Calculated properties

According to HSE06 (relaxed in HSE06), the F dopant at the O site of amorphous In-Zn-O with cation ratio In:Zn = 5:1 (O position with first-shell In at 2.04, 2.06, 2.08 Å in the undefected host, EF at the CB minimum, (1/2)F2 and (1/2)O2 as energy references) (remark: a learned potential made the glass; not checked against measurements; one site in one model; it settled at another place or with other bonds) has a formation energy of the defect in the +1 charge state of -1.94 eV.
According to rev-vdW-DF2, OH2 at an sulfur site in freestanding monolayer 2H-MoS2 (remark: the same atoms are lower as another defect; such values missed their lab check) has a trap level Et − Ev (2+/+) of 0.11 eV, a trap depth Ec − Et (2+/+) of 1.62 eV, a (+2/+1) charge transition level relative to the vacuum level of -6.05 eV, a trap level Et − Ev (+/0) of 0.32 eV, a trap depth Ec − Et (+/0) of 1.40 eV and a (+1/0) charge transition level relative to the vacuum level of -5.84 eV.
According to RPBE ΔSCF on r²SCAN+rVV10 geometries, a C atom (bonded to 2 H, O and C; one of 4 alike) of intact adsorbed Si(OEt)4 on NiSi(010) (clean surface, Pnma indexing, b = shortest axis) (surface coverage 0.44 nm⁻²) (remark: its lab check passed, but had no case like this; the thin slab distorts; the surface is metastable, as it has a lower form) has a C 1s core-level binding energy (CLBE, Fermi-level reference, aligned to one measured peak) of 287.26 eV.
According to r²SCAN on HSE06 geometries, a defect pair of a nitrogen-for-oxygen substitution and an aluminum-for-hafnium substitution in HZO in #7 (polar orthorhombic phase, Hf and Zr in alternate (001) planes, charge +1, spin 1/2, on the O site with 2 Hf and 1 Zr at a mean 2.11 Å, about C1 symmetry, nucleus: Zr with 7 O at 2.04 to 2.30 Å, 3.08 Å from the atom with the most spin) (remark: the isotropic part lacks core polarization; in a test radical the isotropic part was over 25% off the all-electron value) has a ⁹¹Zr anisotropic hyperfine coupling constant b (A∥ = a + 2b) of -2.41 MHz.
According to BEEF-vdW on rev-vdW-DF2 geometries, an ordered monolayer of the aminosilane C16H34F3NSi (O-H* + R-SiMe2(NMe2) → O-SiMe2R* + HNMe2, R = 12,12,12-trifluorododecyl) on 4H-SiC(0001), with one OH on each top Si atom (2.04 molecules per nm², 1 per cell) (remark: this kind of calculation missed its lab check; on the hexagonally stacked one of this polytype's two terraces; such changes were mostly too negative; the uncoated slab has two close forms, which differ in work function; the reference surface relaxed to a lower form) has a work function shift relative to the uncoated surface, from the vacuum potential step in the absence of band bending of 0.67 eV.
At the HSE06 on r²SCAN+rVV10 geometries level, cation-deficient wurtzite ZnO with 4.17% of cation sites vacant to compensate Al on 8.33% of cation sites (σ = 0, single SQS configuration, Zn42Al4O48) (remark: this method missed its lab check) shows a calculated bandgap (counting any defect levels) of 2.48 eV.
At the r²SCAN on HSE06 geometries level, a defect pair of a niobium-for-tin substitution and an aluminum-for-tin substitution in rutile stannic oxide (charge +1, spin 1/2, about Cs symmetry, nucleus: Sn with 6 O at 2.05 to 2.10 Å, 4.63 Å from the atom with the most spin, mean of 2 alike) shows a spin-up minus spin-down electron count in the atom's Voronoi cell of -0.001 electrons.
According to r²SCAN, an O atom (bonded to 4 In; 3.63 Å from the defect) at interstitial H (charge +1; as a hydroxyl; nearest metals Zn at 2.4 Å, In at 2.6 Å, Zn at 2.8 Å, In at 2.9 Å and In at 2.9 Å) in a-In-Zn-O (cation ratio In:Zn = 2:1) (remark: such values missed their lab check; a learned potential made the glass) has an electric quadrupole coupling constant C_Q of the O-17 nucleus of -2.70 MHz and a quadrupolar asymmetry of 0.79.
According to PBEsol on HSE06 geometries, a defect pair of a titanium-for-hafnium substitution and a silicon-for-hafnium substitution in monoclinic hafnium dioxide in #14 (charge +1, spin 1/2, about C1 symmetry, nucleus: O with 1 Si at 1.77 Å and 2 Hf at 2.35 to 2.50 Å, with the most spin) (remark: a lower, rearranged state exists) has a ¹⁷O hyperfine coupling (Axx + Ayy + Azz)/3 of -39.6 MHz, a ¹⁷O anisotropic HFCC A_aniso (A∥ = A_iso + 2A_aniso) of -67.5 MHz, a ¹⁷O quadrupole coupling constant of 6.76 MHz and a spin-up minus spin-down electron count in the atom's Voronoi cell of 0.433 electrons.
According to LAK with a full core hole on r²SCAN geometries, an O atom (neighbours Ga at 1.80 Å (which has 4 O), Zn at 1.95 Å (4 O), Zn at 1.98 Å (4 O); 3.4 Å from the defect) at an O vacancy (charge 0; the missing O was bonded to 2 Ga and 1 Zn; nearest metals Ga at 1.5 Å, Ga at 1.7 Å, Zn at 2.5 Å, Ga at 3.5 Å and Ga at 3.8 Å) in a-Ga-Zn-O (cation ratio Ga:Zn = 1:1) (1 eV broadening applied, energy calibrant: measured ZnO peak) (remark: such values missed their lab check; a learned potential made the glass) has an E_onset (O K-edge, σ = 0.25 Mb) of 531.83 eV, an O K-edge XAS intensity-weighted average energy (IWAE, 528–548 eV) of 538.62 eV, a 1st peak energy in O K-XANES (of 4 peaks) of 533.3 eV, an energy position of oxygen K-edge XANES peak 2 of 4 of 536.6 eV, an energy of the 3rd of 4 peaks in the O K-edge XAS spectrum of 543.5 eV and a X-ray absorption peak energy Ep (O K edge, 4th of 4 peaks) of 546.8 eV.
At the harmonic transition-state theory on optB88-vdW//rev-vdW-DF2 level, the reaction Si2Cl6* → 2 SiCl3* on Si-terminated PtSi(011) (axes b < a < c) precovered with 3.8 PF3 per nm² (supercell area of 1.58 nm²) (remark: the same calculation in rev-vdW-DF2 missed its lab check on clean surfaces' barriers; the layer has a lower arrangement that the search missed; the surface itself rearranges; only an estimate, as no saddle converged; may be too fast, as any rise to the separated fragments isn't counted) shows a log10 k_fwd (s⁻¹) at 200 °C of 1.6, a log10 k_fwd (s⁻¹) at 300 °C of 3.3, a log10 k_fwd (s⁻¹) at 400 °C of 4.5 and a log10(reaction probability per collision from the gas) at 300 °C, site blocking by the layer ignored of -7.9.
At the HSE06 level, a defect pair of a substitutional aluminum atom and a substitutional aluminum atom in diamond cubic silicon (net magnetization 1 μB (q = -1), 0 μB (q = -2)) (remark: the pair isn't bound at some charges; such barriers missed their lab check, and real ones can be far lower) shows a classical electron-capture energy barrier from the crossing of the configuration-coordinate curves, initial charge -1 of 0.01 eV, a Marcus barrier for electron capture in charge state -1 of 0.01 eV and a hole capture barrier from Marcus theory (initial charge state -2) of 0.97 eV.
According to r²SCAN on HSE06 geometries, a defect pair of a zirconium-for-aluminum substitution and an yttrium-for-aluminum substitution in wurtzite aluminum nitride (charge 0, spin 1/2, about Cs symmetry, nucleus: Zr with 5 N at 2.05 to 2.72 Å, part of the defect and with the most spin) has a spin-up minus spin-down electron count in the atom's Voronoi cell of 0.515 electrons.
At the PBEsol ΔSCF on r²SCAN+rVV10 geometries level, a C atom (in C2H6GaO; bonded to 3 H and C) of the adsorbed product of the step O-GaEt2* + H2O → O-GaEt(OH)* + C2H6 (earlier: GaEt3 binds at O-H and loses Et as C2H6) on hydroxylated cubic bixbyite In2O3(111) (3.4 bridging OH/nm²) (surface coverage 0.56 nm⁻²) (remark: its lab check passed, but had no case like this; the product may have lower forms) shows a C 1s core-level binding energy (CLBE, from the surface's pre-adsorption vacuum level, aligned to one measured peak) of 289.01 eV.
According to DD-PBE0 on HSE06 geometries, a defect pair of a strontium-for-zirconium substitution and a fluorine-for-oxygen substitution in monoclinic zirconium oxide in #14 (charge 0, spin 1/2, on the O site with 3 Zr at a mean 2.09 Å, about C1 symmetry, nucleus: Sr with 1 F at 2.30 Å and 6 O at 2.32 to 2.48 Å, part of the defect, 2.38 Å from the atom with the most spin) (remark: this charge is never the stable one) has a CQ(⁸⁷Sr) of -65.7 MHz and a spin-up minus spin-down electron count in the atom's Voronoi cell of 0.017 electrons.
At the r²SCAN level, a Ga atom (bonded to 4 O; 3.74 Å from the defect) at an O vacancy (charge +2; the missing O was bonded to 3 Ga; nearest metals Ga at 2.4 Å, Ga at 2.7 Å, Ga at 2.8 Å, Ga at 3.0 Å and Ga at 3.0 Å) in am-Ga2O3 (remark: such values missed their lab check; a learned potential made the glass) shows a ⁷¹Ga quadrupolar coupling constant C_Q of -9.0 MHz and a quadrupolar asymmetry of 0.79.
According to ωB97X-D3(BJ), the transition state of the gas-phase protolysis MoCp2Cl2 + HCl → MoCpCl3 + CpH (singlet pathway) (remark: spin-contaminated) has a Mo···C separation in the bond undergoing cleavage of 2.34 angstrom, a Mayer bond order (MBO) of the Mo–C bond being broken of 0.91, a H···Cl separation in the bond undergoing cleavage of 1.51 angstrom, a Mayer bond order (MBO) of the H–Cl bond being broken of 0.52, an incipient Mo–Cl bond distance of 2.46 angstrom and a Mayer bond order between the bond-forming Mo and Cl atoms of 0.72.
At the r²SCAN on HSE06 geometries level, a defect pair of a titanium-for-magnesium substitution and a scandium-for-magnesium substitution in cubic magnesia in #225 (charge +1, spin 1, about C2v symmetry, nucleus: O with 5 Mg at 2.08 to 2.12 Å and 1 Ti at 2.16 Å, 2.16 Å from the atom with the most spin, mean of 2 alike) (remark: in a test radical the isotropic part was over 25% off the all-electron value) shows a ¹⁷O hyperfine coupling (Axx + Ayy + Azz)/3 of -1.38 MHz and a ¹⁷O anisotropic HFCC A_aniso (A∥ = A_iso + 2A_aniso) of -1.09 MHz.
At the PBEsol level, F at the fcc Al Σ5 (310)[001] symmetric tilt GB (area per solute atom of 1.01 nm²) (remark: the same calculation in r2SCAN missed its lab check) shows a segregation energy from its most stable form, off the lattice sites beside an empty Al site, in bulk Al (negative if bound) (most stable site) of -0.55 eV.
According to PBEsol ΔSCF on r²SCAN+rVV10 geometries, an N atom (bonded to 2 C and Ge; N-C 1.47 to 1.48 Å, N-Ge 1.89 Å) of intact adsorbed Ge(NMe2)4 on Cu(111) (clean surface) (surface coverage 1.14 nm⁻²) (remark: not checked against measurements; the hole is probably overscreened in this small cell) has a core-level N 1s binding-energy shift (relative to N bonded to 2 C and Ge in gaseous Ge(NMe2)4, after adding the adsorbate-free surface's work function) of 0.48 eV.
At the ωB97M-V//r²SCAN+rVV10 level, the etch step (*O)2Si(OH)2 + HF(g) + NH3(g) → (*O)SiF(OH)2 + *OH + NH3(g) (HF breaking the Si-O back bond, with NH3 as the proton's relay) on hydroxylated (0001) surface of α-quartz SiO2 with 9.7 geminal silanol groups nm⁻² (1.44 nm² supercell) (remark: not checked against measurements; a proton is already shared or passed in the adsorbed state) shows an E_ads of both molecules together before reaction (negative if bound) of -1.15 eV.
At the r²SCAN+rVV10 level, the reaction Mn(NMe2)* + Cl* → Mn vacancy + MnCl(NMe2)(g) at a top Mn atom (originally bonded to 5 Cl) on (10-14) MnCl2 (1.58 nm² supercell) (remark: not checked against measurements) shows an E_des of the etch product of 3.12 eV.
According to r²SCAN, the Si-F pair (Si on Ru's site and F off-centre on a vacant Ru site) in Ru in P63/mmc (96-site supercell, 2.91 Å apart, on lattice sites 2.71 Å apart, sharing 1 host neighbour, F beside 3 Ru) has a minimum F-Ru distance of 2.15 angstrom and a displacement of F from the ideal lattice site of 0.70 angstrom.
At the harmonic transition-state theory on r²SCAN+rVV10//rev-vdW-DF2 level, CH3CH2OH(ads) → CH3CHOH(ads) + H(ads) on Mo(110) at a PF3 precoverage of 3.6 nm⁻² (supercell area of 1.12 nm²) (remark: the same calculation in rev-vdW-DF2 missed its lab check on clean surfaces' barriers) shows a log10 k_fwd (s⁻¹) at 200 °C of 6.7, a log10 k_fwd (s⁻¹) at 300 °C of 7.7, a log10 k_fwd (s⁻¹) at 400 °C of 8.5 and a log10 of the backward rate constant in site⁻¹ s⁻¹ at 300 °C and unit coverages of 1.7.
At the r²SCAN level, Cl trapped at a vacancy of B in HfB2 in P6/mmm (Cl next to 1 B, including the vacancy's formation, Cl taken from Cl2 gas, removed B referred to the pure element) (remark: not checked against measurements) shows a solution energy E_sol excluding zero-point energy of 9.09 eV and a solution energy E_sol including zero-point energy of 9.14 eV.
At the HSE06 on r²SCAN geometries level, an O atom (bonded to 2 In and 1 Zn at 1.92 to 2.13 Å) in amorphous mixed oxide of indium, gallium and zinc in the atomic proportions 2:1:2 (sample 6, generated by quenching, no defect introduced) (remark: such values missed their lab check; a learned potential made the glass) shows an electric quadrupole coupling constant C_Q of the O-17 nucleus of 3.07 MHz.
At the r²SCAN level, an O atom (bonded to 4 Zn; 3.94 Å from the defect) at interstitial H (charge +1; as a hydroxyl; nearest metals Ga at 2.4 Å, Zn at 2.4 Å, Zn at 2.5 Å, Zn at 2.9 Å and Zn at 3.0 Å) in a-Ga-Zn-O (cation ratio Ga:Zn = 1:2) (remark: such values missed their lab check; a learned potential made the glass; includes a lasting rearrangement of the glass) shows an electric quadrupole coupling constant C_Q of the O-17 nucleus of -1.71 MHz and a quadrupolar asymmetry of 0.60.
At the r²SCAN with HSE06 band edges level, a platinum-for-gallium substitution in cubic GaAl3P4 in #215 (ordered alloy, at the chemical-potential limit that minimizes the defect formation energy, μ_Pt = -1.29 eV and μ_Ga = -0.5 eV referenced to the elements) (remark: the defect may not keep this charge in a larger cell; an unsure finite-size correction; not checked against measurements) shows a formation energy at the VBM for charge state +3 of 2.60 eV.
According to binary-encounter-Bethe (BEB) theory on G0W0 levels//ωB97X-D3(BJ), gaseous PtMe3 (name: trimethylplatinum) (remark: not checked against measurements) has a total ionization cross section at an incident electron energy of 50 eV of 17.4 Å², a total ionization cross section at an incident electron energy of 70 eV of 18.0 Å², a total ionization cross section at an incident electron energy of 100 eV of 17.4 Å², a total ionization cross section at an incident electron energy of 200 eV of 13.7 Å², a total ionization cross section at an incident electron energy of 500 eV of 8.00 Å² and a total ionization cross section at an incident electron energy of 1000 eV of 4.84 Å².
At the PBEsol on HSE06 geometries level, Co on Al's site in alpha-Al2O3 in R-3c (charge +1, spin 1/2, about C3 symmetry, nucleus: Co with 6 O at 1.86 to 1.90 Å, part of the defect and with the most spin) (remark: not checked against measurements) shows a ⁵⁹Co NQCC of 124 MHz.
According to PBEsol, antipolar Hf0.5Zr0.5O2, orthorhombic, SG 61 (Pbca) (polar-phase (101) in-plane lattice, ε∥ = -2%, this phase in its lowest-energy epitaxial orientation, single quasirandom Hf16Zr16O64 supercell) (remark: not checked against measurements) has a relative energy (polar Pca2_1 film = 0) of -23.0 meV per formula unit.
At the RPBE//r²SCAN+rVV10 level, the reaction Fe* + F* + Hacac(g) → Fe(acac)* + HF(g) at a top Fe atom (originally bonded to 5 F) on FeF3(01-12) at its fivefold site (1.33 nm² cell) (remark: not checked against measurements) shows a reaction energy of the ligand's uptake of 0.14 eV.